Computed values

Formula	Space group	System	Functional	Remark	Result
cubic RuAl intermetallic	#221	H diffusing interstitially, rate-limiting transition state for 3D diffusion, H with 3 Ru and 2 Al neighbors	r²SCAN	-	nearest H–Ru separation 1.69 Å; nearest H–Al separation 1.77 Å; distance from H to the nearest ideal Al lattice site 1.55 Å; jump length λ of the hydrogen atom 1.20 Å
clean surface of InGaZnO4 in the amorphous phase	-	surface Zn atom (bonded to 3 O, and to F of the adsorbate; 1.7 Å below the adsorbate-free surface's top heavy atom) beside reacted CF2 (split into CF (on Ga and O) and F (on Ga and Zn)), adsorbed at a surface density of 0.86 × 10¹⁴ per cm²	PBEsol ΔSCF on r2SCAN+rVV10 geometries	its lab check passed, but had no case like this; one small patch, and a learned potential made the glass; its calibration, in a metal, may not carry over; other products may be lower	Zn 2p3/2 BE (vs. E_vac of the adsorbate-free surface, one-point calibration to experiment) 1027.45 eV
one HF molecule on free-standing monolayer h-BN with a ten-atom hole (two fused rings) whose 8 rim atoms each carry one H	-	the relaxed defect's two sides differ, and one is called the upper	rev-vdW-DF2 on r2SCAN+rVV10 geometries	r2SCAN+rVV10 missed its lab check on the few such cases measured	adsorption energy (in its physisorption well on the upper side, negative if bound) -0.310 eV
In-Ga-Zn oxide (amorphous, 1:3:2 metal atomic ratio)	-	O atom (bonded to 3 In and 1 Zn; 3.16 Å from the defect) at an O vacancy (charge 0; the missing O was bonded to 1 In, 1 Ga and 1 Zn; nearest metals Ga at 1.4 Å, Zn at 1.6 Å, In at 2.4 Å, Ga at 3.1 Å and In at 3.4 Å)	LAK on r2SCAN geometries	such values missed their lab check; a learned potential made the glass	nuclear quadrupole coupling constant C_Q of ¹⁷O 2.55 MHz
quartz (O2Si)	#154	C replacing Si neighboring a H interstitial defect, charge 0, spin 1/2, about C1 symmetry, nucleus: H with 1 O at 0.96 Å, part of the defect, 2.52 Å from the atom with the most spin	r2SCAN on HSE06 geometries	this charge is never the stable one	isotropic component of the ¹H hyperfine tensor -0.09 MHz; electron–nuclear dipolar coupling A_dip of ¹H (A∥ = A_iso + 2A_dip) 2.67 MHz; atomic spin population (Voronoi partitioning) 0.006 electrons
F(O) substitutional point defect at the 180° domain wall with (010) wall plane in FE orthorhombic Pca2_1 Hf0.5Zr0.5O2	-	tetragonal pattern maintained, in-register polar layers, cation planes alternating along the c axis, defect charge +1, position (0.25, 0.75, 0.25) in nonpolar parent coordinates, O site with CN = 3, DW area per defect 53 Å²	r2SCAN on r2SCAN+rVV10 geometries	not checked against measurements; uncorrected for its images' field, which can attract the wall	trapping energy of the defect at the domain wall, positive if attractive -0.003 eV; absolute energy difference between the two domains 0.008 eV
AlMe2Cl adsorbed on Cu(100), with half a layer of Cl in fourfold hollows (c(2×2))	-	adsorbed without dissociation, 0.99/nm²	rev-vdW-DF2	not checked against measurements	adsorption energy relative to half a free dimethylaluminium chloride molecule, [AlMe2Cl]2 0.13 eV
second intermediate in the aqueous cleavage of the In-As bond of In(OH)2(H2O)-AsH2 (a cluster model of InAs) by water (helped by NH3)	-	3 further explicit waters, etchant at 1 mol/L, a path on which the metal first binds the new group; at this point: with the bond whole and a new group other than water on the metal	ωB97M-V/SMD//B3LYP-D4	-	WBI(In–As_leaving) 0.42; IAO net charge q(In) of the central atom 1.44 e; IAO partial charge of the leaving arsenic atom 0.27 e; Wiberg bond index (WBI) for the new In-N bond 0.33
ZnEt2 adsorbed on bare α-Al2O3(0001)	-	adsorbed without dissociation, 0.73/nm²	r2SCAN+rVV10	at best metastable, as a reacted form is lower in r2SCAN+rVV10	distortion energy of the surface on adsorption 0.95 eV; adsorbate deformation energy 1.39 eV; interaction energy of the strained adsorbate and surface in the distortion/interaction analysis -4.54 eV; non-local van der Waals contribution to the adsorption energy -0.48 eV
the gas-phase dissociation SiCl(NH2)2 → Si(NH2)2 + Cl	-	-	ωB97M-V//ωB97X-D3(BJ)	not checked against measurements	dissociation energy at 0 K 2.63 eV
In-Ga-Zn oxide (amorphous, 4:2:3 metal atomic ratio)	-	In atom (neighbours O at 2.04, 2.04, 2.06 and 2.07 Å; nearest metal Ga at 3.26 Å; 4.85 Å from the defect) at an O vacancy (charge +1; the missing O was bonded to 1 In, 1 Ga and 1 Zn; nearest metals Ga at 1.9 Å, Zn at 2.4 Å, In at 2.5 Å, Zn at 2.9 Å and In at 3.5 Å)	r²SCAN	a learned potential made the glass; it may ionize in a larger cell; this form is never the stable one in HSE06	s-channel spin population in the atom's projector augmented-wave sphere 0.006 electrons; α minus β p-electron population in the atom's PAW sphere 0.001 electrons; nd↑ − nd↓ in the atom's PAW sphere 0.001 electrons
gas-phase NiCl2⁺ production via e⁻ + NiCl2(PH3) → NiCl2⁺ + PH3 + 2e⁻	-	-	r2SCAN-D4//ωB97X-D3(BJ)	not checked against measurements; a ground state's spin is unsure	Eth (thermochemical, 0 K) 12.23 eV
Σ3(771)/(113)[1-10] asymmetric tilt GB in diamond cubic Si	-	-	r²SCAN	not checked against measurements	W_sep (to plain, relaxed crystal faces) 3.10 J m⁻²; bulk cleavage energy on the grain boundary planes 3.49 J m⁻²
reaction cyclo[C(CH2CH3)CH2CHCHCHCH]* → PhEt* + H* on Ru(10-11)	-	PhEt: ethylbenzene	optB88-vdW//rev-vdW-DF2	the same calculation in rev-vdW-DF2 missed its lab check	activation energy from the adsorbed reactant 0.34 eV
p(2×2)-O/Ir(111) (0.25 ML, fcc hollow)	-	surface O atom (bonded to Ir, and to C of the adsorbate; 0.8 Å above the adsorbate-free surface's top heavy atom) beside intact adsorbed pyrrole, adsorbed at a surface density of 0.98 × 10¹⁴ per cm²	r2SCAN on r2SCAN+rVV10 geometries	a bond of the surface opens	Bader charge on O in the ground state -1.08 e; final-state Bader charge of O, including the core-hole charge -0.69 e
HfZrO4	Pc	vacancy of O next to a vacancy of O, an ordered alloy, in its lowest form at each charge	HSE06	not checked against measurements	relaxation volume for q = +1, EF at the VBM -3.0 Å^3; relaxation volume of the defect with charge +1, electron chemical potential at the CBM -1.3 Å^3